| Formula | Symmetry | Functional | Result |
|---|---|---|---|
| OsSc2BiO8 | Cmmm | DFT (r2SCAN) | electron effective mass along c 0.13 m_0; electron m* (∥ a) 0.72 m_0; electron effective mass along [010] 4.6 m_0 |
| C6H16Cu2F4N2O6P2 | P21/c | r2SCAN+rVV10 | electron effective mass along [010] 10 m_0; electron effective mass along c 25 m_0 |
| Ba2AtBrF2 | P4mm | r2SCAN+rVV10 | electron eff. mass (ab plane) 0.40 m_0; electron effective mass along c 1.1 m_0 |
| K3Zn2SnF9 | P-3m1 | DFT (r2SCAN) | electron eff. mass (ab plane) 0.80 m_0; electron effective mass along c 0.83 m_0 |
| fergusonite terbium orthoniobate | - | DFT (r2SCAN) | electron effective mass along a direction 4° from [001] 1.1 m_0; m_n* at 4° to the bc-plane normal 1.9 m_0; electron effective mass along [010] 4.0 m_0 |
| FeGeOSe | Pca21 | r2SCAN+rVV10 | electron effective mass along c 1.6 m_0; electron m* (∥ a) 12 m_0; electron effective mass along [010] 36 m_0 |
| SnAc2I2 | R-3m | r2SCAN+rVV10 | electron eff. mass (ab plane) 0.28 m_0; electron effective mass along c 6.7 m_0 |
| CrRa2N3 | P-1 | DFT (r2SCAN) | electron effective mass along a direction 18° from [001] 0.89 m_0; electron effective mass m_e* at 13° to [1−10] 1.2 m_0; electron effective mass m_e* at 16° to [110] 1.9 m_0 |